Task: estimate the a collision-limit estimate on r2SCAN-D4//PBE0-D3(BJ) result for the gas-phase reaction In(OAc)3 → In(OAc)2 + OAc (remark: not checked against measurements).
Answer: log10 of an upper bound on the high-pressure rate constant in s⁻¹ at 200 °C -20.7, log10 of an upper bound on the high-pressure rate constant in s⁻¹ at 300 °C -13.6 and log10 of an upper bound on the high-pressure rate constant in s⁻¹ at 400 °C -8.6

Q: What does a collision-limit estimate on r2SCAN-D4//PBE0-D3(BJ) give for the gas-phase reaction Ru(cod)(CO)3 → Ru(CO)3 + cod (cod: 1,5-cyclooctadiene) (remark: not checked against measurements)?
A: The log10 of an upper bound on the high-pressure rate constant in s⁻¹ at 200 °C is -6.6, the log10 of an upper bound on the high-pressure rate constant in s⁻¹ at 300 °C is -1.9 and the log10 of an upper bound on the high-pressure rate constant in s⁻¹ at 400 °C is 1.4.

Task: estimate the a collision-limit estimate on CCSD(T)//PBE0-D3(BJ) result for the gas-phase reaction [GaMe2(OEt)]2 → 2 GaMe2(OEt) (remark: not checked against measurements).
Answer: log10 of an upper bound on the high-pressure rate constant in s⁻¹ at 200 °C -1.1, log10 of an upper bound on the high-pressure rate constant in s⁻¹ at 300 °C 2.6 and log10 of an upper bound on the high-pressure rate constant in s⁻¹ at 400 °C 5.2

Q: What does a collision-limit estimate on ωB97M(2)//PBE0-D3(BJ) give for the gas-phase reaction SiCl(OiPr)3 → Si(OiPr)3 + Cl (remark: not checked against measurements)?
A: The log10 of an upper bound on the high-pressure rate constant in s⁻¹ at 200 °C is -38.4, the log10 of an upper bound on the high-pressure rate constant in s⁻¹ at 300 °C is -28.6 and the log10 of an upper bound on the high-pressure rate constant in s⁻¹ at 400 °C is -21.8.

Task: estimate the a collision-limit estimate on ωB97M-V//PBE0-D3(BJ) result for the gas-phase reaction TaHF4 → TaHF3 + F (remark: not checked against measurements).
Answer: log10 of an upper bound on the high-pressure rate constant in s⁻¹ at 200 °C -46.0, log10 of an upper bound on the high-pressure rate constant in s⁻¹ at 300 °C -34.8 and log10 of an upper bound on the high-pressure rate constant in s⁻¹ at 400 °C -27.0

Task: estimate the a collision-limit estimate on ωB97M(2)//PBE0-D3(BJ) result for the gas-phase reaction HfCp2Cl2 → HfCpCl2 + Cp (remark: not checked against measurements).
Answer: log10 of an upper bound on the high-pressure rate constant in s⁻¹ at 200 °C -23.4, log10 of an upper bound on the high-pressure rate constant in s⁻¹ at 300 °C -15.7 and log10 of an upper bound on the high-pressure rate constant in s⁻¹ at 400 °C -10.3

Q: What does a collision-limit estimate on ωB97M(2)//PBE0-D3(BJ) give for the gas-phase reaction AlMe(NMe2)2 → Al(NMe2)2 + Me (remark: not checked against measurements)?
A: The log10 of an upper bound on the high-pressure rate constant in s⁻¹ at 200 °C is -21.4, the log10 of an upper bound on the high-pressure rate constant in s⁻¹ at 300 °C is -14.5 and the log10 of an upper bound on the high-pressure rate constant in s⁻¹ at 400 °C is -9.7.

Task: estimate the a collision-limit estimate on ωB97M-V//PBE0-D3(BJ) result for the gas-phase reaction Cd(NMe2)2 → Cd(NMe2) + NMe2 (remark: not checked against measurements).
Answer: log10 of an upper bound on the high-pressure rate constant in s⁻¹ at 200 °C -4.4, log10 of an upper bound on the high-pressure rate constant in s⁻¹ at 300 °C -0.1 and log10 of an upper bound on the high-pressure rate constant in s⁻¹ at 400 °C 2.9

Task: estimate the a collision-limit estimate on ωB97M(2)//PBE0-D3(BJ) result for the gas-phase reaction B(allyl)Me2 → BMe2 + allyl (remark: not checked against measurements).
Answer: log10 of an upper bound on the high-pressure rate constant in s⁻¹ at 200 °C -22.0, log10 of an upper bound on the high-pressure rate constant in s⁻¹ at 300 °C -14.8 and log10 of an upper bound on the high-pressure rate constant in s⁻¹ at 400 °C -9.8

Task: estimate the a collision-limit estimate on ωB97M(2)//PBE0-D3(BJ) result for the gas-phase reaction GeMe3Et → GeMe2Et + Me (remark: not checked against measurements).
Answer: log10 of an upper bound on the high-pressure rate constant in s⁻¹ at 200 °C -19.1, log10 of an upper bound on the high-pressure rate constant in s⁻¹ at 300 °C -12.5 and log10 of an upper bound on the high-pressure rate constant in s⁻¹ at 400 °C -7.9

Q: What does a collision-limit estimate on PBE0-D3(BJ) give for the gas-phase reaction Cr(CO)5(PEt3) → Cr(CO)4(PEt3) + CO (remark: not checked against measurements)?
A: The log10 of an upper bound on the high-pressure rate constant in s⁻¹ at 200 °C is -2.2, the log10 of an upper bound on the high-pressure rate constant in s⁻¹ at 300 °C is 1.5 and the log10 of an upper bound on the high-pressure rate constant in s⁻¹ at 400 °C is 4.0.

Q: What does a collision-limit estimate on PBE0-D3(BJ) give for the gas-phase reaction [NiCl2]2 → 2 NiCl2 (remark: not checked against measurements; a ground state's spin is unsure)?
A: The log10 of an upper bound on the high-pressure rate constant in s⁻¹ at 200 °C is 2.7, the log10 of an upper bound on the high-pressure rate constant in s⁻¹ at 300 °C is 5.2 and the log10 of an upper bound on the high-pressure rate constant in s⁻¹ at 400 °C is 7.0.

Task: estimate the a collision-limit estimate on PBE0-D3(BJ) result for the gas-phase reaction LaCl2Br → LaCl2 + Br (remark: not checked against measurements).
Answer: log10 of an upper bound on the high-pressure rate constant in s⁻¹ at 200 °C -33.5, log10 of an upper bound on the high-pressure rate constant in s⁻¹ at 300 °C -24.8 and log10 of an upper bound on the high-pressure rate constant in s⁻¹ at 400 °C -18.7

Q: What does a collision-limit estimate on ωB97M-V//PBE0-D3(BJ) give for the gas-phase reaction Bi(NMe2) → Bi + NMe2 (remark: not checked against measurements; a ground state's spin is unsure)?
A: The log10 of an upper bound on the high-pressure rate constant in s⁻¹ at 200 °C is 0.2, the log10 of an upper bound on the high-pressure rate constant in s⁻¹ at 300 °C is 2.9 and the log10 of an upper bound on the high-pressure rate constant in s⁻¹ at 400 °C is 4.8.

Task: estimate the a collision-limit estimate on CCSD(T)//PBE0-D3(BJ) result for the gas-phase reaction TiCl3(NC4H8) → TiCl3 + NC4H8 (NC4H8: pyrrolidino) (remark: not checked against measurements).
Answer: log10 of an upper bound on the high-pressure rate constant in s⁻¹ at 200 °C -16.4, log10 of an upper bound on the high-pressure rate constant in s⁻¹ at 300 °C -10.2 and log10 of an upper bound on the high-pressure rate constant in s⁻¹ at 400 °C -5.8

Q: What does a collision-limit estimate on PBE0-D3(BJ) give for the gas-phase reaction WCl → W + Cl (remark: not checked against measurements; a ground state's spin is unsure)?
A: The log10 of an upper bound on the high-pressure rate constant in s⁻¹ at 200 °C is -30.1, the log10 of an upper bound on the high-pressure rate constant in s⁻¹ at 300 °C is -22.3 and the log10 of an upper bound on the high-pressure rate constant in s⁻¹ at 400 °C is -16.9.

Q: What does a collision-limit estimate on CCSD(T)//PBE0-D3(BJ) give for the gas-phase reaction Sc(nPr)Cl2 → ScCl2 + nPr (remark: not checked against measurements)?
A: The log10 of an upper bound on the high-pressure rate constant in s⁻¹ at 200 °C is -13.5, the log10 of an upper bound on the high-pressure rate constant in s⁻¹ at 300 °C is -7.7 and the log10 of an upper bound on the high-pressure rate constant in s⁻¹ at 400 °C is -3.7.

Task: estimate the a collision-limit estimate on r2SCAN-D4//PBE0-D3(BJ) result for the gas-phase reaction [AlMe2(OMe)]2 → 2 AlMe2(OMe) (remark: not checked against measurements).
Answer: log10 of an upper bound on the high-pressure rate constant in s⁻¹ at 200 °C -6.8, log10 of an upper bound on the high-pressure rate constant in s⁻¹ at 300 °C -2.1 and log10 of an upper bound on the high-pressure rate constant in s⁻¹ at 400 °C 1.1

Task: estimate the a collision-limit estimate on CCSD(T)//PBE0-D3(BJ) result for the gas-phase reaction Y(iPr)3 → Y(iPr)2 + iPr (remark: not checked against measurements).
Answer: log10 of an upper bound on the high-pressure rate constant in s⁻¹ at 200 °C -8.6, log10 of an upper bound on the high-pressure rate constant in s⁻¹ at 300 °C -3.7 and log10 of an upper bound on the high-pressure rate constant in s⁻¹ at 400 °C -0.3

Task: estimate the a collision-limit estimate on r2SCAN-D4//PBE0-D3(BJ) result for the gas-phase reaction B(CH2SiMe3)Cl2 → BCl2 + CH2SiMe3 (remark: not checked against measurements).
Answer: log10 of an upper bound on the high-pressure rate constant in s⁻¹ at 200 °C -25.9, log10 of an upper bound on the high-pressure rate constant in s⁻¹ at 300 °C -17.8 and log10 of an upper bound on the high-pressure rate constant in s⁻¹ at 400 °C -12.1

Q: What does a collision-limit estimate on CCSD(T)//PBE0-D3(BJ) give for the gas-phase reaction Al(vinyl)Cl2 → AlCl2 + vinyl (remark: not checked against measurements)?
A: The log10 of an upper bound on the high-pressure rate constant in s⁻¹ at 200 °C is -23.4, the log10 of an upper bound on the high-pressure rate constant in s⁻¹ at 300 °C is -16.1 and the log10 of an upper bound on the high-pressure rate constant in s⁻¹ at 400 °C is -10.9.

Task: estimate the a collision-limit estimate on ωB97M(2)//PBE0-D3(BJ) result for the gas-phase reaction InCl3(NMe3) → InCl3 + NMe3 (remark: not checked against measurements).
Answer: log10 of an upper bound on the high-pressure rate constant in s⁻¹ at 200 °C 1.5, log10 of an upper bound on the high-pressure rate constant in s⁻¹ at 300 °C 4.5 and log10 of an upper bound on the high-pressure rate constant in s⁻¹ at 400 °C 6.6

Task: estimate the a collision-limit estimate on CCSD(T)//PBE0-D3(BJ) result for the gas-phase reaction [InMe2I]2 → 2 InMe2I (remark: not checked against measurements).
Answer: log10 of an upper bound on the high-pressure rate constant in s⁻¹ at 200 °C 6.2, log10 of an upper bound on the high-pressure rate constant in s⁻¹ at 300 °C 8.5 and log10 of an upper bound on the high-pressure rate constant in s⁻¹ at 400 °C 10.1

Q: What does a collision-limit estimate on ωB97M-V//PBE0-D3(BJ) give for the gas-phase reaction Si(NMe2)(OH)3 → Si(NMe2)(OH)2 + OH (remark: not checked against measurements)?
A: The log10 of an upper bound on the high-pressure rate constant in s⁻¹ at 200 °C is -44.4, the log10 of an upper bound on the high-pressure rate constant in s⁻¹ at 300 °C is -33.5 and the log10 of an upper bound on the high-pressure rate constant in s⁻¹ at 400 °C is -25.9.

Task: estimate the a collision-limit estimate on ωB97M(2)//PBE0-D3(BJ) result for the gas-phase reaction BMeCl2 → BMeCl + Cl (remark: not checked against measurements).
Answer: log10 of an upper bound on the high-pressure rate constant in s⁻¹ at 200 °C -38.7, log10 of an upper bound on the high-pressure rate constant in s⁻¹ at 300 °C -28.9 and log10 of an upper bound on the high-pressure rate constant in s⁻¹ at 400 °C -22.0

Task: estimate the a collision-limit estimate on PBE0-D3(BJ) result for the gas-phase reaction ZnMe → Zn + Me (remark: not checked against measurements).
Answer: log10 of an upper bound on the high-pressure rate constant in s⁻¹ at 200 °C 7.1, log10 of an upper bound on the high-pressure rate constant in s⁻¹ at 300 °C 8.6 and log10 of an upper bound on the high-pressure rate constant in s⁻¹ at 400 °C 9.6

Task: estimate the a collision-limit estimate on r2SCAN-D4//PBE0-D3(BJ) result for the gas-phase reaction SbMe2(OH) → SbMe2 + OH (remark: not checked against measurements).
Answer: log10 of an upper bound on the high-pressure rate constant in s⁻¹ at 200 °C -19.7, log10 of an upper bound on the high-pressure rate constant in s⁻¹ at 300 °C -13.2 and log10 of an upper bound on the high-pressure rate constant in s⁻¹ at 400 °C -8.7

Q: What does a collision-limit estimate on r2SCAN-D4//PBE0-D3(BJ) give for the gas-phase reaction SbCl2(NH2) → SbCl2 + NH2 (remark: not checked against measurements)?
A: The log10 of an upper bound on the high-pressure rate constant in s⁻¹ at 200 °C is -11.8, the log10 of an upper bound on the high-pressure rate constant in s⁻¹ at 300 °C is -6.7 and the log10 of an upper bound on the high-pressure rate constant in s⁻¹ at 400 °C is -3.1.

Task: estimate the a collision-limit estimate on ωB97M(2)//PBE0-D3(BJ) result for the gas-phase reaction B(nPr)3 → B(nPr)2 + nPr (remark: not checked against measurements).
Answer: log10 of an upper bound on the high-pressure rate constant in s⁻¹ at 200 °C -25.7, log10 of an upper bound on the high-pressure rate constant in s⁻¹ at 300 °C -17.6 and log10 of an upper bound on the high-pressure rate constant in s⁻¹ at 400 °C -11.9

Task: estimate the a collision-limit estimate on r2SCAN-D4//PBE0-D3(BJ) result for the gas-phase reaction ZnCl2(C2H4) → ZnCl2 + C2H4 (remark: not checked against measurements; a ligand is only loosely held).
Answer: log10 of an upper bound on the high-pressure rate constant in s⁻¹ at 200 °C 12.1 and log10 of an upper bound on the high-pressure rate constant in s⁻¹ at 300 °C 12.8

Q: What does a collision-limit estimate on CCSD(T)//PBE0-D3(BJ) give for the gas-phase reaction SiHEt3 → SiHEt2 + Et (remark: not checked against measurements)?
A: The log10 of an upper bound on the high-pressure rate constant in s⁻¹ at 200 °C is -19.5, the log10 of an upper bound on the high-pressure rate constant in s⁻¹ at 300 °C is -12.5 and the log10 of an upper bound on the high-pressure rate constant in s⁻¹ at 400 °C is -7.6.

Q: What does a collision-limit estimate on ωB97M-V//PBE0-D3(BJ) give for the gas-phase reaction Mo(OiPr)4 → Mo(OiPr)3 + OiPr (remark: not checked against measurements; a ground state's spin is unsure)?
A: The log10 of an upper bound on the high-pressure rate constant in s⁻¹ at 200 °C is -15.2, the log10 of an upper bound on the high-pressure rate constant in s⁻¹ at 300 °C is -9.0 and the log10 of an upper bound on the high-pressure rate constant in s⁻¹ at 400 °C is -4.6.